Computed values

a-In–Ga–Zn–O with cation ratio In:Ga:Zn = 1:4:1, O atom (bonded to 1 Ga and 2 Zn; 2.91 Å from the defect) at interstitial H (charge +1; as a hydroxyl; nearest metals Ga at 2.3 Å, Zn at 2.3 Å, Ga at 2.4 Å, Ga at 2.5 Å and In at 2.8 Å) / HSE06 on r2SCAN geometries (remark: such values missed their lab check; a learned potential made the glass; the sign means little, as η is near 1) / nuclear quadrupole coupling constant C_Q of ¹⁷O -5.06 MHz
bare InAs(110), C atom (in C6H14N; bonded to H, N and 2 C; one of 2 alike) of the adsorbed product of the step SiH3(NiPr2) → SiH3* + NiPr2*, coverage 0.64 per nm² / r2SCAN on r2SCAN+rVV10 geometries (remark: the product may have lower forms) / ground-state Bader charge of C 0.42 e / final-state Bader charge of C, including the core-hole charge -0.70 e / Bader electrons gained by the adsorbate upon core-hole creation (overestimates the charge transfer) 0.21
GaP, Cl substituting for P, net spin 1 μB at charge +1 and 0 μB at charge 0 / DD-r2SCAN (remark: one charge is never the lowest (negative U); one vibration describes it poorly; from an extrapolated curve; such values missed their lab check) / Huang–Rhys factor on the q = +1 potential energy surface, starting from the q = 0 structure 110
amorphous In-Ga mixed oxide with a molar In-to-Ga ratio of 1:5, O atom (bonded to 1 In and 2 Ga; 3.94 Å from the defect) at interstitial H (charge +1; as a hydroxyl; nearest metals Ga at 2.4 Å, Ga at 2.5 Å, Ga at 2.6 Å, Ga at 3.0 Å and Ga at 3.4 Å) / LAK on r2SCAN geometries (remark: such values missed their lab check; a learned potential made the glass) / nuclear quadrupole coupling constant C_Q of ¹⁷O 6.12 MHz
zircon (ZrSiO₄), defect pair of P substituting for Si and La substituting for Zr, charge -2, atom: Si with 4 O at 1.67 to 1.71 Å and 1 P at 2.30 Å, 2.3 Å from the defect / PBEsol ΔSCF on r2SCAN geometries (remark: such values missed their lab check; the frozen core may make Si's shifts 10 to 20% too large) / Si 2p binding energy shift with respect to the pristine bulk -0.69 eV
non-crystalline InGaZnO₄, nearest metal to an H on metal at interstitial H (charge -1) / HSE06 on r2SCAN geometries (remark: such values missed their lab check; a learned potential made the glass; some sites include a lasting rearrangement of the glass; most sites probably have a lower form) / mean abs(C_Q) of ⁶⁷Zn for 31 sites with Zn as that atom 20.6 MHz / 31-site minimum of the magnitude of C_Q = eQV_zz/h for Zn-67 where the atom in question is Zn 9.9 MHz / ⁶⁷Zn C_Q magnitude (max of 31 Zn sites) 36.5 MHz / 1σ width of the distribution of zinc-67 quadrupolar coupling (C_Q) magnitudes over 31 Zn sites 6.9 MHz / mean absolute value of C_Q(Zn-67) over the 19 sites bonded to 3 O plus 1 H 22.4 MHz
hydroxylated hexagonal La₂O₃(0001) with a surface OH concentration of 10.0 × 10¹⁴ cm⁻², reaction O-Ta(NMe2)4* + H2O → O-Ta(NMe2)3(OH)* + HNMe2 (co-reactant's ligand exchange; following O-H* + Ta(NMe2)5 → O-Ta(NMe2)4* + HNMe2; the grafted Ta is bonded to one O of the surface), 1.20 nm² cell / r2SCAN+rVV10 / bond distance of the new Ta-O bond in the product state 2.01 Å
rupture of the Si–N linkage upon H₂F₃⁻ attack on Si(NHSiH₃)(NH₂)₂–NHSiH₃ (a molecular model of silicon nitride) in aqueous media, 3 further explicit waters, etchant at 1 mol/L, associative path / LC-ωPBE-D3(BJ)/SMD//B3LYP-D4 (remark: this method missed its lab check) / G_rel of the 3rd intermediate (adduct, T = 25 °C, zero at isolated reactants) -63.1 kJ/mol / ΔG of adduct intermediate IM4 with respect to the separate reactants at 25 °C -35.3 kJ/mol / G(TS5) − G(separated reactants) for H transfer at 25 °C -30.9 kJ/mol / ΔG for forming the fifth intermediate, an adduct, from the separate reactants at 25 °C -36.4 kJ/mol / TS6 Gibbs energy vs. free reactants (Si-N bond rupture, 25 °C) -24.4 kJ/mol / ΔG of the product complex vs. separated reactants (25 °C) -73.2 kJ/mol